According to HSE06, SiPN3 [P21] (remark: with a line 93% as strong at 903 cm⁻¹) has a frequency of the most intense IR-active phonon with the HSE06 hybrid functional of 1345 1/cm.